First-principles data

1,3-dimethylimidazol-2-ylidene adsorbed on TiN(111), with a full layer of O in the places of the next N, coverage 1.08 per nm², intact by rev-vdW-DF2 (remark: not checked against measurements; an idealized termination; a bond of the surface opens) -> adsorption energy (negative if bound) -1.70 eV
amorphous In-Ga-Zn oxide (In:Ga:Zn = 4:1:1), O atom (bonded to 1 In and 2 Ga; 3.80 Å from the defect) at an O vacancy holding one H (charge +1; as H on metal; the missing O was bonded to 3 In and 1 Ga; nearest metals In at 2.1 Å, Ga at 2.2 Å, In at 2.3 Å, In at 2.7 Å and Zn at 3.0 Å) by DFT-r2SCAN (remark: such values missed their lab check; a learned potential made the glass) -> quadrupole coupling C_Q of ¹⁷O 4.43 MHz, field-gradient asymmetry η 0.48
two-atom system of uncharged Tc and Cs in free space, lowest electronic state found, head-on collision, by centre-of-mass energy by scalar-relativistic CCSD(T) (remark: not checked against measurements) -> distance of closest approach (at 1 eV) 2.341 Å, distance of closest approach (at 3 eV) 2.042 Å, distance of closest approach (at 10 eV) 1.782 Å, distance of closest approach (at 30 eV) 1.535 Å, distance of closest approach (at 100 eV) 1.245 Å, distance of closest approach (at 300 eV) 0.981 Å
layered hexagonal phase of AlN containing magnesium at 12.5% and silicon at 12.5% of the cation sites, constrained to stay flat, stress-free, one quasi-random Al36Mg6Si6N48 cell by HSE06 on r2SCAN+rVV10 geometries (remark: not checked against measurements) -> energy relative to the wurtzite phase 219.0 meV per formula unit